DFT results

Formula, Symmetry, System, Functional, Result, measured
LiNbO3, Pm, -, revM06, calculated largest eigenvalue gap in the neighborhood of the Fermi level 5.488 eV; calculated energy separation between the highest filled and lowest empty states 5.488 eV, LiNbO3 (R3c): band gap 4.19 eV (ultraviolet reflectivity)
Ti3FeS6, P-31c, -, r2SCAN meta-GGA, density of states within about 0.4 eV of the Fermi energy 0.473 states/eV per atom; spin polarization near EF -39.57 %; largest single-site spin moment (m_max) 3.434 Bohr magnetons, -
MnNi2Zn, Fm-3m, "neutral Ni vacancy, 32-atom cell", r²SCAN+rVV10, density of states within about 0.4 eV of the Fermi energy 0.360 states/eV per atom; spin polarization near EF -4.51 %; total spin moment per cell 37.96 Bohr magnetons; largest single-site spin moment (m_max) 3.792 Bohr magnetons, -
(11-20) ZnInAsSe surface, R3m, 16.7 Å film, PET-MAD-S 1.6+D3(BJ) (machine-learned potential), specific surface energy 0.60 J/m^2, -